First-principles data

compound & system & method & remark & single-atom adsorption strength relative to the gas-phase atom (higher = more strongly bound) [eV] \\
\hline
isolated Ir atom on a single WS$_{2}$ layer & adsorbed without reacting with the surface & r2SCAN+rVV10 & this method missed its lab check & 2.80 \\
single Rh adatom on monolayer h-BN & adsorbed without reacting with the surface & rev-vdW-DF2 & the same calculation in r2SCAN+rVV10 missed its lab check & 1.36 \\